Computed values

We ran DFT (PBEsol) on AgCuN in No. 194 and found that its mean density of states in a window of roughly ±0.2 eV centred on EF is 0.614 states/eV per atom.
When MoTi in No. 65 (+1% biaxial strain in the (001) plane) is calculated with AM05, the mean density of states in a window of roughly ±0.2 eV centred on EF is 1.136 states/eV per atom, the average vF is 4.616 10⁵ m/s, the E(ε) − E(0) is 1.694 meV/atom and the mean biaxial stress (tension positive) is 2.504 GPa.
We ran optB88-vdW on As2Pd2Sr in No. 129 and found that its mean density of states in a window of roughly ±0.2 eV centred on EF is 0.523 states/eV per atom.
When AsW in No. 109 is calculated with DFT (r2SCAN), the mean density of states in a window of roughly ±0.2 eV centred on EF is 0.599 states/eV per atom and the average vF is 4.210 10⁵ m/s.